Computed values

CuZn2F6 in P42/mnm, no. 136 by HSE -> clamped-ion dielectric permittivity ε(∞) 2.38, refractive index (RI) 1.54, refractive index anisotropy (Δn) 0.012, reflectance in the transparent region below the gap 0.046, high-frequency polarizability α∞ 7.70 Å³ per formula unit
Sc2Ti2O7 in C2/m, no. 12 by r²SCAN -> clamped-ion dielectric permittivity ε(∞) 4.28, vibrational part of the static dielectric constant 10.8, refractive index (RI) 2.07, refractive index anisotropy (Δn) 0.093, reflectance in the transparent region below the gap 0.121, high-frequency polarizability α∞ 17.9 Å³ per formula unit
La6MgSn2S14 in P3, no. 143 by r²SCAN -> clamped-ion dielectric permittivity ε(∞) 6.45, vibrational part of the static dielectric constant 11.3, refractive index (RI) 2.54, refractive index anisotropy (Δn) 0.020, reflectance in the transparent region below the gap 0.189, high-frequency polarizability α∞ 86.8 Å³ per formula unit
K2BeF4 in Pnma, no. 62 by r²SCAN -> clamped-ion dielectric permittivity ε(∞) 1.93, vibrational part of the static dielectric constant 4.75, refractive index (RI) 1.39, refractive index anisotropy (Δn) 0.007, reflectance in the transparent region below the gap 0.026, high-frequency polarizability α∞ 5.64 Å³ per formula unit
HgP2 in P63/mmc, no. 194 by r²SCAN and r²SCAN+rVV10 -> clamped-ion dielectric permittivity ε(∞) 18.8, vibrational part of the static dielectric constant 0.92, refractive index (RI) 4.33, refractive index anisotropy (Δn) 0.831, reflectance in the transparent region below the gap 0.391, high-frequency polarizability α∞ 13.8 Å³ per formula unit
La2CuSbS5 in Ima2 by r²SCAN -> clamped-ion dielectric permittivity ε(∞) 9.72, refractive index (RI) 3.12, refractive index anisotropy (Δn) 0.144, reflectance in the transparent region below the gap 0.265, high-frequency polarizability α∞ 34.6 Å³ per formula unit, wavenumber of the highest-lying longitudinal polar phonon 354 cm^-1
(O2)PdF5 in P1, no. 1 by HSE -> clamped-ion dielectric permittivity ε(∞) 4.19, refractive index (RI) 2.05, refractive index anisotropy (Δn) 0.698, reflectance in the transparent region below the gap 0.118, high-frequency polarizability α∞ 12.5 Å³ per formula unit
CaH4C4O6 in C2221 by r²SCAN -> clamped-ion dielectric permittivity ε(∞) 2.71, vibrational part of the static dielectric constant 2.79, refractive index (RI) 1.65, refractive index anisotropy (Δn) 0.159, reflectance in the transparent region below the gap 0.060, high-frequency polarizability α∞ 11.8 Å³ per formula unit